formula  symmetry  system  method  remark  defect formation energy [eV]
Ge7S3Se4  #8  neutral missing selenium atom (VSe) (site 3 of 4), 42-atom cell, from the pure elements  WC  doubtful: it includes the strain energy of another functional's geometry  2.50